DFT results

[r2SCAN meta-GGA] AuGe4Rh3Y2 [P-4m2, tetragonal]: principal component of the electric field gradient at the yttrium site = 3.02 ×10²¹ V/m², Y quadrupolar asymmetry parameter η_Q = 0.33
[r2SCAN+rVV10 shifted to the HSE06 gap] Cs3Np2Se6Tl [C2/m, monoclinic]: n_∞ = 2.47, high-frequency dielectric constant ε_∞ = 6.11, refractive index n (λ = 589 nm) = 2.51, optical birefringence (λ → ∞) = 0.360, Δn(589 nm) = 0.221, direct absorption edge (α = 1 μm⁻¹) = 1.48 eV
[r2SCAN meta-GGA] MgZn2-type Os2Zr: elastic stiffness C11 = 438 GPa, elastic stiffness C12 = 214 GPa, elastic stiffness C13 = 203 GPa, elastic stiffness C33 = 407 GPa, elastic stiffness C44 = 80.2 GPa
[r2SCAN meta-GGA] BaCa2Rh [Cmcm, orthorhombic]: CIE 1976 lightness = 77, CIE a* = 1, color parameter b* = 2, C*_ab = 2